| compound | symmetry | case | method | RPBE adsorption energy of NH3 [eV] |
|---|---|---|---|---|
| ZnGa5HfN7 | C222 | (101) facet | RPBE | -1.43 |